DFT results

| formula | space group | system | theory | EA [eV] | expt. |
|---|---|---|---|---|---|
| FeNaF3 | Cmcm | (0 0 1)-oriented surface, NaF-terminated, with F beneath, from the bulk band edges | r²SCAN+U | 1.43 | - |
| MgAs2 | I4_122 | (1 0 0)-oriented surface, terminated by 2 As, with As beneath, from the bulk band edges | DFT (r2SCAN) | 4.56 | - |
| SrZnCr(PO4)2 | P-1 | (-111) surface, ending in Zn (out of ZnO) over O (out of ZnO) and O, from the bulk band edges | r²SCAN+U | 2.10 | - |
| Ca2PtO4 | Pbam | (010) surface, ending in Ca over O, from the bulk band edges | DFT (r2SCAN) | 2.51 | - |
| metavariscite AlPO4·2H2O | - | (0 1 0)-oriented surface, H-terminated, with O and OH beneath, from the bulk band edges | DFT (r2SCAN) | 1.44 | - |
| natalyite (VNaSi2O6) | - | (1 1 -1)-oriented surface, NaO-terminated, with Si beneath, from the bulk band edges | r²SCAN+U | 3.85 | - |
| TaGaSr2O6 | I4/m | (1 1 0)-oriented surface, O-terminated, with GaTaO2 beneath, from the bulk band edges | hybrid DFT (HSE06) | 1.48 | - |
| GaInZnTeSe3 | P1 | (0 0 1)-oriented surface, terminated by half a plane of Te, with Se beneath, from the bulk band edges | r²SCAN+rVV10 | 4.53 | - |
| TlSn2Br5 | I4/mcm | (001) surface, ending in half a plane of Sn2Br over 2 Br, from the bulk band edges | hybrid DFT (HSE06) | 3.14 | - |
| BaAu2O4 | I41/a | (110) surface, ending in half a plane of Au over O, from the bulk band edges | DFT (r2SCAN) | 3.59 | - |
| rock-salt CdS | Fm-3m | (3 1 1)-oriented surface, terminated by half a plane of S, with Cd beneath, from the bulk band edges | DFT (r2SCAN) | 5.00 | CdS (P63mc): electron affinity 4.5 eV (approximate value) |
| YP3O9 | P21/m | (001) surface, ending in YO over O and 2 O, from the bulk band edges | DFT (r2SCAN) | 0.62 | - |